DFT results

the gas-phase dissociative electron attachment e⁻ + SiCpH → SiCp⁻ (rearranged) + H was studied in B2GP-PLYP-D3(BJ)//ωB97X-D3(BJ) (remark: not checked against measurements; a ground state's spin is unsure), where its thermodynamic threshold (T = 0 K) equals 2.47 eV.

Within PBEsol, polar orthorhombic (Pca2_1) ZrO2, Ga on 6.25% of cation sites, Sc on 6.25% of cation sites, compensating O vacancies on 3.12% of O sites (zero external stress, one Zr28Ga2Sc2O62 SQS supercell, one domain, index 1 for the long axis and 3 for the polar axis, pointing along P relative to fluorite) (remark: not checked against measurements; the polar phase is strongly distorted) is found to have a stiffness matrix element C44 of 57 GPa, a stiffness matrix element C55 of 51 GPa and a stiffness matrix element C66 of 83 GPa.

An O atom (bonded to 2 In and 1 Zn at 1.95 to 2.07 Å) in amorphous InGaZnO4 generated with a cooling rate of 270 K/ps (defect-free, melt-quenched sample 3) was studied in LAK on r²SCAN geometries (remark: such values missed their lab check; a learned potential made the glass), where its ¹⁷O quadrupole coupling constant (C_Q) equals -4.45 MHz.

A Cl atom (in ClH2OSi; bonded to Si) of the adsorbed product of the step O-SiHCl2* + H2O → O-SiHCl(OH)* + HCl (earlier: SiHCl3 binds at O-H and loses Cl as HCl) on α-cristobalite SiO2(101) with 4.9 single silanols per nm² (coverage 0.61 per nm²) was studied in r²SCAN ΔSCF on r²SCAN+rVV10 geometries (remark: not checked against measurements; the product may have lower forms), where its ΔBE(Cl 2p3/2) vs. Cl bonded to Si in SiHCl3(g) equals -0.83 eV, its Cl 2p3/2 BE shift, initial-state part (reference: Cl bonded to Si in gas-phase SiHCl3) equals -0.30 eV and its final-state contribution to the Cl 2p3/2 core-level shift relative to Cl bonded to Si in gas-phase SiHCl3 equals -0.53 eV.

Hf at the [1-210](10-11) STGB in hcp Ru (tilt axis [1-210], boundary plane (10-11)) (most open Ru substitutional site, solute coverage 1/0.66 nm⁻²) was studied in r2SCAN (remark: this method missed its lab check), where its dopant or impurity segregation energy, bulk Ru substitutional site as zero (negative if trapped) equals -0.52 eV.

H2 adsorbed on a full inhibitor layer of bis(dimethylamino)dimethylsilane (bound by SiMe2(NMe2)2 + H* → SiC4H12N* + C2H7N; 2.0 per nm²) on β-Si3N4(0001) surface terminated with 6.0 OH nm⁻² and 6.0 NH nm⁻² (cell footprint 1.50 nm²) was studied in transition-state theory on optB88-vdW//r²SCAN+rVV10 (remark: r2SCAN+rVV10 missed its lab check on layers' densities and losses; the slab has a lower form), where its 150 °C rate constant for desorption as the intact molecule, as log10(k/s⁻¹) equals 11.2, its 250 °C rate constant for desorption as the intact molecule, as log10(k/s⁻¹) equals 11.2, its 350 °C rate constant for desorption as the intact molecule, as log10(k/s⁻¹) equals 11.1 and its 450 °C rate constant for desorption as the intact molecule, as log10(k/s⁻¹) equals 11.1.

Within harmonic transition-state theory on r²SCAN+rVV10//rev-vdW-DF2, the reaction Ni(dmap)2* → Ni(CH3N(CH3)CH2C(CH3)O)(dmap)* + H* on Ni-terminated δ-Ni2Si(100) (axes b < a < c) (dmap: 1-dimethylamino-2-propoxide) (remark: the same calculation in rev-vdW-DF2 missed its lab check on barriers; the barrier may be too low, as DFT didn't follow the whole path) is found to have a log10 of the forward rate constant in s⁻¹ at 200 °C of 2.8, a log10 of the forward rate constant in s⁻¹ at 300 °C of 4.6, a log10 of the forward rate constant in s⁻¹ at 400 °C of 5.9, a log10 of the reverse rate constant in s⁻¹ at 300 °C, per site at unit coverages of -2.2 and a log10 of the reaction probability per gas-surface collision at 300 °C of 0.0.

Within r²SCAN+rVV10, the reaction Si-CH3 + H2O → Si-OH + CH4 of one molecule with one Si-CH3 bond in amorphous organosilicate dielectric (SiCOH) containing one -CH3 group per silicon atom (simulated as Si22C22O33H66) (one bond chosen for product stability, 1.83 Å long, coordination 3 O + 1 C at the attacked Si and 3 H + 1 Si at the leaving C, angles to the bond at that C 108°, 111°, 113°) (remark: the glass is a bond-switching model) is found to have a calculated band gap E_g at Γ of the pristine host (no molecule present) of 5.89 eV, a calculated E_g (supercell, Γ, pre-reaction complex) of 5.58 eV, a calculated Γ-point band gap of the cell at the transition state of 5.64 eV and a calculated E_g (supercell, Γ, product state) of 5.86 eV.

the gas-phase reaction W(NtBu)2(NMe2)2 → W(NtBu)2(NMe2) + NMe2 was studied in PBE0-D3(BJ), where its interatomic distance from tungsten to the nitrogen atom of the leaving ligand in the reactant equals 1.961 Å, its total Mayer-Wiberg bond order to the leaving ligand equals 0.89, its relaxed force constant of the breaking bond equals 376 N/m, its Bader fragment charge of the leaving ligand before dissociation equals -0.48 e and its unrelaxed electronic dissociation energy equals 373 kJ/mol.

An interstitial Au atom (Au(i)) in zirconium(IV) oxide (space group #29) was studied in DD-RSH-CAM, where its nearest-neighbor Au-O distance (charge state +4) equals 1.94 Å, its nearest-neighbor Au-O distance (charge state +3) equals 1.94 Å, its nearest-neighbor Au-O distance (charge state +2) equals 2.02 Å and its nearest-neighbor Au-O distance (charge state +1) equals 2.08 Å.

GaN in the flat-layer P6_3/mmc-type hexagonal structure (planarity imposed), 16.7% of cation sites occupied by Gd (in-plane cell vectors of the wurtzite phase's (0001) plane scaled by +2% biaxial strain, one special quasi-random Ga40Gd8N48 cell) was studied in r2SCAN (remark: not checked against measurements), where its unit-cell dimension a equals 3.364 Å and its unit-cell parameter c equals 5.022 Å.

gaseous Zr(NMe2)4 (name: tetrakis(dimethylamido)zirconium (TDMAZ)) was studied in binary-encounter-Bethe (BEB) theory on Hartree-Fock orbitals with an ωB97M-V threshold (remark: not checked against measurements; Hartree-Fock's electronic state may differ from DFT's), where its 8 eV total electron ionisation (EI) cross-section equals 0.205 Å², its 10 eV total electron ionisation (EI) cross-section equals 1.28 Å², its 12 eV total electron ionisation (EI) cross-section equals 2.66 Å², its 15 eV total electron ionisation (EI) cross-section equals 5.66 Å², its 20 eV total electron ionisation (EI) cross-section equals 13.0 Å² and its 30 eV total electron ionisation (EI) cross-section equals 24.2 Å².

Within ωB97M-V//ωB97X-D3(BJ), the gas-phase dissociative electron attachment e⁻ + TeH(OMe) → Te(OMe)⁻ + H (remark: not checked against measurements) is found to have a thermodynamic threshold (T = 0 K) of 0.72 eV.

Within rev-vdW-DF2, the reaction Mo((CH3)3CN)2(N(CH3)2)2* → Mo(CH3C(CH2)(CH3)N)((CH3)3CN)(N(CH3)2)2* + H* on Mo(111) (remark: this method puts whole depositions too far uphill) is found to have a reaction energy relative to isolated adsorbed species, without coadsorbate interactions of -0.27 eV.

Within RPBE on rescaled r²SCAN geometries, the N-P pair (interstitial N and P on Cu's site) in Cu (space group Fm-3m) (108-site supercell, 4.02 Å apart, sharing 1 host neighbour, N beside 6 Cu) (remark: not checked against measurements; may not be converged with the k-mesh) is found to have a binding energy E_b (positive values indicate an attractive interaction) of -0.019 eV.

Within r²SCAN-D4//ωB97X-D3(BJ), the gas-phase dissociative ionization e⁻ + Ni(CO)2(CNMe) → Ni(CO)2⁺ + CNMe + 2 e⁻ (CNMe: methyl isocyanide) (remark: not checked against measurements; the double hybrid and the other functionals disagree) is found to have a thermodynamic threshold (T = 0 K) of 10.16 eV.